Q: What does hybrid DFT (HSE06) give for a vanadium dopant on a W site in RbWCl6 (R-3m, no. 166) (1 in 4) (remark: doubtful: the cells may be in different spin or electronic states, so their differences needn't come from the stated change)?
A: The density of states within about 0.4 eV of the Fermi level is 0.121 states/eV per atom.

Task: estimate the r2SCAN+D3(BJ) result for a neutral Mg-on-Ti antisite in MgTi2C (R-3m) (28-atom cell, from the pure elements).
Answer: formation energy 1.8 eV

Task: estimate the optB88-vdW result for a Ca dopant on an Y site in tetragonal Ba2YTaO6 (1 in 4) (remark: doubtful: it includes the strain energy of another functional's geometry).
Answer: substitution energy 3.8 eV

Task: estimate the DFT (PBEsol) result for Mn15FeAl16 (Fm-3m).
Answer: density of states within about 0.4 eV of the Fermi level 0.924 states/eV per atom, spin polarisation near the Fermi level -72.11 % and largest spin moment on one atom 2.194 μB

Task: estimate the DFT (PBEsol) result for a neutral vacancy on the Sc sublattice in ScNi2Zn (P4/mmm, no. 123) (32-atom cell).
Answer: density of states within about 0.4 eV of the Fermi level 0.467 states/eV per atom

Task: estimate the DFT (r2SCAN) result for a neutral In vacancy (next to 2 Al and 10 In) in In7Al (Fm-3m) (32-atom cell).
Answer: mean outward shift of the defect site's first shell of neighbours -0.102 Å and largest shift of a host atom 0.173 Å

Q: What does DFT (PBEsol) give for the (110) surface plane of MnFe3Co (Imm2, no. 44) (6.0 Å film) (remark: doubtful)?
A: The net magnetic moment is 0.9 μB per atom.

Q: What does PBEsol+DMFT give for the (001) surface of Ta5Mo2 (I4/mmm) (11.4 Å film)?
A: The calculated band gap is 0.0 eV.

Task: estimate the OFR2 result for the (100) surface plane of ScCuOS (P4/nmm, no. 129) (14.4 Å film) (remark: doubtful: the cells may differ in a second way, such as a distortion that only some of them made, so their differences needn't come from the stated change).
Answer: electron affinity 2.4 eV

Q: What does DFT (PBEsol) give for Pd substituting for Y in M-YTaO4 (C2/c) (1 in 4)?
A: The net spin moment of the cell is 1 μB and the largest spin moment on one atom is 0.568 μB.

Q: What does DFT (PBEsol) give for the (010) surface of CsRbTlSb (Imm2) (9.3 Å film)?
A: The surface energy is 0.2 J/m².

Task: estimate the DFT (PBEsol) result for a neutral vacancy on the S sublattice (site 2 of 10) in V3S5 (P1, no. 1) (32-atom cell).
Answer: density of states within about 0.4 eV of the Fermi level 0.464 states/eV per atom, spin polarisation near the Fermi level 6.86 %, net spin moment of the cell 0.399 μB and largest spin moment on one atom 0.376 μB

Task: estimate the DFT (PBEsol) result for NiGe2 (Fm-3m, no. 225).
Answer: formation energy -0.2 eV per atom

Task: estimate the vdW-DF3-opt2 result for Ca3CuN2O (P4/mmm, no. 123).
Answer: calculated band gap 0.0 eV

Q: What does r2SCAN+rVV10 give for Ag7AuAl2Sb (Cm) (remark: doubtful: it includes the strain energy of another functional's geometry)?
A: The formation energy is 0.0 eV per atom.

Q: What does DFT-LDA give for the (11-20) surface plane of CrMoCN (P3m1, no. 156) (4.2 Å film) (remark: doubtful: it includes the strain energy of another functional's geometry)?
A: The surface energy is 3.2 J/m².